monoclinic hafnium oxide (P21/c), substitutional arsenic on the oxygen site (As_{O}), charge 0, spin 1/2, on the O site with 3 Hf at a mean 2.08 Å, about C1 symmetry, nucleus: O with 4 Hf at 2.16 to 2.24 Å, 2.79 Å from the atom with the most spin by hybrid DFT (HSE06) (remark: this charge is never the stable one) => isotropic ¹⁷O hyperfine coupling a -43.2 MHz, axial ¹⁷O hyperfine coupling b (A∥ = a + 2b) -10.1 MHz, quadrupole coupling eQVzz/h of ¹⁷O -0.51 MHz, field-gradient asymmetry η 0.74, net spin on the atom (in its Voronoi cell) 0.077 electrons, net s spin on the atom (in its PAW sphere) 0.005 electrons